When Ni4Pt3Fe (010) (space group #71) (3.7 Å thick) is calculated with PBEsol+SOC, the net magnetization is 0.9 μB per atom.